Calculated properties

PBE0-D3(BJ)//ωB97X-D3(BJ) gives the gas-phase dissociation IrO2F2 → IrOF2 + O (remark: not checked against measurements) a BDE at 0 K of 3.13 eV.